r²SCAN run on NiPd6Hg5 (P4/mmm) finished: net moment = 0.1 μB per atom
r²SCAN run on TiTa2Nb2S8 (P-6m2) finished: density = 5.96 g/cm³, energy above competing phases = 1 meV/atom, cohesive energy = 5.79 eV/atom, states at Fermi level = 0.25 per eV per atom
r²SCAN run on Pd13As2 (P-1) finished: density = 11.19 g/cm³, energy above competing phases = 40 meV/atom, cohesive energy = 4.11 eV/atom, states at Fermi level = 0.59 per eV per atom
r²SCAN run on GdIn3O6 (Pcca) finished: density = 7.21 g/cm³, energy above competing phases = 34 meV/atom, cohesive energy = 5.11 eV/atom
r²SCAN+U run on Mo2O3 (molybdenum(III) oxide) (Immm) finished: largest atomic moment = 1.71 μB, magnetisation = 0.00 T, lead of parallel spins over the best other order = -233.5 meV per magnetic atom
r²SCAN run on Mo3Ni2Si3 (Cmcm) finished: net moment = 0.0 μB per atom
r²SCAN run on PtHfIrO6 (P2_1/c) finished: net moment = 0.0 μB per atom
r²SCAN run on Fe2P3O10Cl (Pc) finished: energy of formation = -2.1 eV per atom
r²SCAN run on ScIn2N3 (P3m1) finished: calculated band gap = 0.0 eV
r²SCAN run on Sr2Be3Sc2SiO10 (R3m) finished: density = 4.05 g/cm³, energy above competing phases = 129 meV/atom, cohesive energy = 6.32 eV/atom
r²SCAN+rVV10 run on NiBBi (P-1) finished: net moment = 0.0 μB per atom
r²SCAN+rVV10 run on InAlSe2S (C2/m) finished: energy of formation = -0.9 eV per atom